When FeCoSi4 (space group I422) is calculated with GGA-PBEsol, the mean atomic volume is 12 Å³ per atom.
When ZnAu2Zr (space group No. 123) is calculated with HISS, the density of states within about 0.2 eV of the Fermi energy is 0.466 states/eV per atom and the average band velocity magnitude at EF is 7.311 10⁵ m/s.
When TiAg4GeS6 (space group No. 1) is calculated with r²SCAN, the highest Γ-point phonon frequency of the simulation cell is 452.4 1/cm and the excess enthalpy over a mechanical mixture of Cc Ag2GeS3 and Cc Ag2TiS3 is -3.964 meV per atom.
When Pb2BeS3 (space group No. 71) is calculated with HSE, the mean atomic volume is 22 Å³ per atom.